## Mg₂ZnO₃ [P-6m2, No. 187], (0001) biaxial strain, ε∥ = +2%, ε⊥ = 0
PET-OMAD-S (machine-learned potential) results
strain energy per atom: 8.161 meV/atom
average in-plane stress (σxx + σyy)/2 (tensile > 0): 5.560 GPa

## BaSrPt₂Ga₂Sn₄ [Amm2, No. 38]
AM05 results
ΔEf: -0.69 eV atom⁻¹

## ScHf₅ [P-62m, No. 189]
PET-MAD-S 1.6 (machine-learned potential) results
ΔEf: -0.01 eV atom⁻¹

## TaAuPtNi [I-4m2]
r²SCAN results
ρph(300 K) in the ab plane: 43.25 μΩ cm
phonon-limited resistivity along the c axis at 300 K: 98.61 μΩ cm
λep: 0.540
electronic mean free path at T = 300 K: 4.005 nm